DFT results

With BEEF-vdW, we obtain for Ba2Ca2MnCoN4 (space group Cm) (remark: doubtful: it includes the strain energy of another functional's geometry) a formation energy of -0.60 eV per atom.